Simulation summary

DFT-PBEsol run on Sn3S2TeSe3, sheet (remark: doubtful: the cell and its end members may not have kept one structure) finished: mixing energy relative to isostructural Sn3S2Se4 and Sn3S2Te4 sheets = 6.813 meV per atom